First-principles data

Formula  Space group  Functional  Result  experiment
monoclinic ordered AlP0.4As0.6  C2, #5  SOGGA  hole mass (harmonic mean over directions) 0.280 m_e  -
SrNiSn3  I4mm  PBEsol+DMFT  theoretical band gap 0.00 eV  band gap 0 eV (a metal, no gap)